DFT results

## intermediate formed when Ga(CH3)3 undergoes gas-phase ligand exchange with AlCl3 to yield Ga(CH3)2Cl and Al(CH3)Cl2, singlet, with both the old and the new bonds
PW6B95-D3(BJ)//ωB97X-D3(BJ) results
remark: not checked against measurements
enthalpy at 298 K relative to the separated reactants: -101.6 kJ/mol